First-principles data

When interstitial O at the Σ3 (111)[1-10] symmetric tilt grain boundary in diamond-cubic Si (q = 0, boundary area per solute 1.16 nm²) is calculated with PBEsol (remark: not checked against measurements), the segregation energy at the most stable site, relative to an interstitial site in bulk Si (negative = favorable segregation) is 0.00 eV.